First-principles data

According to r²SCAN+rVV10, the short-circuited VN(111)/wz-Ga0.67Sc0.33N(0001)/VN(111) heterostructure with each electrode terminated by its V plane (8 cation planes thick, ordered alloy with zigzag chains of the rarer cation, rock-salt VN strained to fit the film, single domain) (remark: not checked against measurements) has a lower principal strain of the electrode to fit the film (positive if tensile) of -1.2 % and a higher principal strain of the electrode to fit the film (positive if tensile) of -1.2 %.

According to r²SCAN+rVV10, a shorted capacitor of tetragonal (P4mm) BaTiO3 (001) between Ru(0001) electrodes (11 cation planes thick, ending in TiO2, hcp Ru strained to fit the film, abrupt single-domain model) (remark: not checked against measurements) has a lower principal strain of the electrode to fit the film (positive if tensile) of -2.1 % and a higher principal strain of the electrode to fit the film (positive if tensile) of 1.8 %.

According to r²SCAN+rVV10, the short-circuited VN(111)/wz-GaN(0001)/VN(111) heterostructure with each electrode terminated by its N plane (8 cation planes thick, rock-salt VN strained to fit the film, abrupt single-domain model) (remark: not checked against measurements) has a lower principal strain of the electrode to fit the film (positive if tensile) of -3.2 % and a higher principal strain of the electrode to fit the film (positive if tensile) of -3.2 %.

At the r²SCAN+rVV10 level, the short-circuited NbN(111)/wz-Al0.86B0.14N(0001)/NbN(111) heterostructure with each electrode terminated by its Nb plane (8 cation planes thick, ordered alloy with zigzag chains of the rarer cation, rock-salt NbN strained to fit the film, single domain) (remark: not checked against measurements) shows a lower principal strain of the electrode to fit the film (positive if tensile) of -2.7 % and a higher principal strain of the electrode to fit the film (positive if tensile) of -2.4 %.

At the r²SCAN+rVV10 level, the short-circuited ZrN(111)/wz-ZnO(0001)/ZrN(111) heterostructure with each electrode terminated by its Zr plane (8 cation planes thick, rock-salt ZrN strained to fit the film, single domain) (remark: not checked against measurements) shows a lower principal strain of the electrode to fit the film (positive if tensile) of -0.3 % and a higher principal strain of the electrode to fit the film (positive if tensile) of -0.3 %.

At the r²SCAN+rVV10 level, the Re(0001)/w-Ga0.67Sc0.33N(0001)/Re(0001) junction in short circuit (8 cation planes thick, ordered alloy with zigzag chains of the rarer cation, hcp Re strained to fit the film, single domain) (remark: not checked against measurements) shows a lower principal strain of the electrode to fit the film (positive if tensile) of 3.9 % and a higher principal strain of the electrode to fit the film (positive if tensile) of 3.9 %.